DFT results

Q: What does PBE+D3(BJ) give for W3VS4Te4 (Pm)?
A: The E_form is -0.48 eV atom⁻¹.

Q: What does PBEsol give for Pb2SnTiO6 (P4mm)?
A: The density ρ is 8.540 g cm⁻³, the average nearest-neighbor distance is 2.047 Å, the lattice parameter a is 5.614 Å, the c is 4.176 Å and the minimum nearest-neighbour distance for Pb is 2.536 Å.

Task: estimate the PBEsol result for monoclinic IrRu7Ge2Si6 (Pm, No. 6).
Answer: calculated bandgap energy 0.00 eV

Task: estimate the SevenNet-0 (machine-learned potential) result for hexagonal Ga3V3N8 (P-6, No. 174).
Answer: volume 13.5 Å^3/atom

Q: What does PBEsol give for tetragonal LaB12Ge (P4/mmm, No. 123)?
A: The density ρ is 4.023 g cm⁻³, the average nearest-neighbor distance is 1.849 Å, the lattice parameter a is 4.127 Å, the c is 8.268 Å and the average distance from the Ge site to its 24 nearest neighbors is 3.032 Å.

Task: estimate the PBEsol result for orthorhombic TiTaAl2 (Amm2, No. 38).
Answer: density of states within about 0.4 eV of the Fermi energy 0.645 states/eV per atom

Task: estimate the rSCAN result for hexagonal TiMoGe2 (P-6m2, No. 187) (+2.4% biaxial strain in the (0001) plane).
Answer: density of states within about 0.2 eV of the Fermi energy 0.634 states/eV per atom and average electron speed at the Fermi level 3.749 10⁵ m/s

Task: estimate the SevenNet-l3i5 (machine-learned potential) result for trigonal Nb5MoC3N3 (P3m1, No. 156) (+1.5% biaxial strain in the (0001) plane).
Answer: volume 11.2 Å^3/atom